Calculated properties

| crystal | space group | system | method | remark | mean electron mass [electron masses] | measured |
|---|---|---|---|---|---|---|
| BeP<sub>2</sub> | P2<sub>1</sub>/c, No. 14 | biaxially strained by +0.5% in the (010) plane | PBEsol | doubtful | 0.46 | - |
| Ga<sub>2</sub>AlB<sub>2</sub>As<sub>5</sub> | Cm, No. 8 | - | r²SCAN | - | 0.33 | - |
| K<sub>2</sub>AgRhCl<sub>6</sub> | Fm-3m, No. 225 | - | r²SCAN | - | 0.46 | - |
| La<sub>2</sub>PbZrO<sub>6</sub> | R3, No. 146 | - | PBEsol | - | 2.29 | - |
| COSe | R3m, No. 160 | - | r2SCAN+D3(BJ) | doubtful | 1.51 | - |
| 2H-ZnSe | - | ε_[1-100] = -0.75%, uniaxial | MGGAC | - | 0.17 | unstrained ZnSe (zincblende, F-43m): electron mass 0.14 m_e (300 K) |
| C<sub>3</sub>H<sub>6</sub>N<sub>8</sub> | P-1, No. 2 | - | HSEsol | - | 3.64 | - |
| C<sub>6</sub>H<sub>16</sub>O<sub>4</sub>P<sub>2</sub> | P-1, No. 2 | - | r2SCAN+D3(BJ) | - | 1.08 | - |
| CaAlNO | Pca2<sub>1</sub>, No. 29 | - | PBEsol | - | 0.36 | - |
| CaZrWO<sub>6</sub> | P312, No. 149 | - | PBEsol | - | 2.44 | - |
| ordered Ga<sub>0.2</sub>Al<sub>0.8</sub>As | I-4m2, No. 119 | - | PBEsol | doubtful | 0.32 | - |
| C<sub>4</sub>H<sub>5</sub>N<sub>3</sub>S | P-1, No. 2 | - | LDA | - | 1.83 | - |
| Cd<sub>5</sub>Zn<sub>2</sub>Te<sub>7</sub> | R3m, No. 160 | - | PBEsol | - | 0.06 | - |
| GdTaS<sub>4</sub> | C2/c, No. 15 | - | r²SCAN | - | 0.48 | - |
| Al<sub>6</sub>TeSe<sub>2</sub>S<sub>3</sub> | P3m1, No. 156 | - | r2SCAN+D3(BJ) | - | 0.55 | - |
| Ba2ZnHgO4 | P2/m | - | PBEsol | - | 0.61 | - |